Simulation summary

The (001) surface of PbF2 (space group P41212) (10.0 Å film) was studied in DFT-PBEsol, where its surface energy equals 0.34 J m⁻². Within WC, the (11-20) surface of LaYO3 (space group P3m1) (7.6 Å film) (remark: doubtful: it includes the strain energy of another functional's geometry) is found to have a surface energy of 1.24 J m⁻². Within DFT (LDA), the (11-20) surface of hexagonal CoAl (space group P-6m2, hexagonal) (4.1 Å thick film) (remark: doubtful: it includes the strain energy of another functional's geometry) is found to have a surface energy of 2.61 J m⁻². The (110) surface of orthorhombic ordered W0.5Mo0.5Si2 (space group Cmme, orthorhombic) (5.9 Å thick film) was studied in DFT (r2SCAN) (remark: doubtful: it includes the strain energy of another functional's geometry), where its surface energy equals 2.56 J m⁻². The (11-20) surface of trigonal ordered Ga0.25Al0.75N (space group P3m1, trigonal) (6.3 Å thick film) was studied in PET-OMat-S (machine-learned potential), where its surface energy equals 2.07 J m⁻². Within MACE-MPA-0 (machine-learned potential), the (001) surface of orthorhombic Ba2CuO3 (space group Immm, orthorhombic) (6.5 Å thick film) is found to have a surface energy of 0.42 J m⁻². The (11-20) surface of trigonal CdHgZnS3 (space group P3m1, trigonal) (8.2 Å thick film) was studied in revPBE (remark: doubtful: it includes the strain energy of another functional's geometry), where its surface energy equals 0.16 J m⁻². The (11-20) surface of trigonal BAlN2 (space group P3m1, trigonal) (4.3 Å thick film) was studied in PBE+D4, where its surface energy equals 1.79 J m⁻². Within DFT-PBEsol, the (11-20) surface of hexagonal HfWN2 (space group P-6m2, hexagonal) (4.4 Å thick film) is found to have a surface energy of 2.82 J m⁻². Within DFT-PBEsol, the (001) surface of rock salt YBi (space group Fm-3m, cubic) (9.4 Å thick film) is found to have a surface energy of 0.59 J m⁻². The (11-20) surface of rhombohedral In2CTe (space group R3m, rhombohedral) (4.0 Å thick film) was studied in DFT-PBE, where its surface energy equals 0.36 J m⁻². Within PET-OMat-S (machine-learned potential), the (11-20) surface of trigonal AgCu (space group P3m1, trigonal) (4.1 Å thick film) is found to have a surface energy of 1.08 J m⁻². The (100) surface of tetragonal BaAgNiP2 (space group I-4m2, tetragonal) (4.1 Å thick film) was studied in MACE-MPA-0 (machine-learned potential), where its surface energy equals 0.49 J m⁻². Within SevenNet-l3i5 (machine-learned potential), the (11-20) surface of hexagonal TaSiC2 (space group P63mc, hexagonal) (8.0 Å thick film) is found to have a surface energy of 1.67 J m⁻². The (010) surface of orthorhombic ordered Zr0.5Ti0.5Si (space group Pmn21, orthorhombic) (20.3 Å thick film) was studied in DFT-PBEsol (remark: doubtful: it includes the strain energy of another functional's geometry), where its surface energy equals 2.63 J m⁻². The (10-10) surface of MgZn2-type ZrRu2 (8.9 Å thick film) was studied in DFT-PBE (remark: doubtful: it includes the strain energy of another functional's geometry), where its surface energy equals 2.57 J m⁻². The (001) surface of rock salt TiN (space group Fm-3m, cubic) (14.7 Å thick film) was studied in DFT-PBE (remark: doubtful: it includes the strain energy of another functional's geometry), where its surface energy equals 1.31 J m⁻². The (11-20) surface of rhombohedral Zn2AsBr (space group R3m, rhombohedral) (4.1 Å thick film) was studied in PBEsol+D3(BJ), where its surface energy equals 0.48 J m⁻². Within PET-OMat-S (machine-learned potential), the (100) surface of In (space group I4/mmm) (3.8 Å film) (remark: doubtful) is found to have a surface energy of 0.49 J m⁻². Experimentally, In (I4/mmm) has a mean surface energy of 0.674 J/m² (high temperature, near melting point). The (100) surface of CoFe (space group Cmmm) (4.2 Å film) was studied in EAM (force field), where its surface energy equals 2.01 J m⁻². Within PBE+U, the (100) surface of tetragonal ordered Hf0.5Ti0.5O2 (space group I-4m2, tetragonal) (3.9 Å thick film) (remark: doubtful: it includes the strain energy of another functional's geometry) is found to have a surface energy of 0.77 J m⁻². Within SevenNet-l3i5 (machine-learned potential), the (110) surface of tetragonal FeCo2Ni (space group P4/mmm, tetragonal) (5.2 Å thick film) is found to have a surface energy of 2.45 J m⁻². The (100) surface of orthorhombic RuNi3 (space group Pmmn, orthorhombic) (6.2 Å thick film) was studied in optB88-vdW (remark: doubtful: it includes the strain energy of another functional's geometry), where its surface energy equals 2.32 J m⁻². The (0001) surface of hexagonal HfC (space group P63/mmc, hexagonal) (11.6 Å thick film) was studied in WC (remark: doubtful: it includes the strain energy of another functional's geometry), where its surface energy equals 1.81 J m⁻². Experiment gives HfC (phase not stated) a mean surface energy of 1.825 J/m² (1773 K, multiphase equilibrium).